According to transition-state theory on RPBE with r2SCAN+rVV10's prefactor, a single Cu adatom at a B step (with a triangular microfacet), with Zn in every second site of its edge, of Cu(111) (remark: the same calculation in r2SCAN+rVV10 missed its lab check on barriers; the added element's arrangement is assumed) has a rate per path of hopping along the step's foot (25 °C) of 9.8e+06 s⁻¹, a rate per path of hopping along the step's foot (100 °C) of 1.2e+08 s⁻¹, a rate per path of hopping along the step's foot (250 °C) of 2e+09 s⁻¹ and a rate per path of hopping along the step's foot (400 °C) of 9.9e+09 s⁻¹.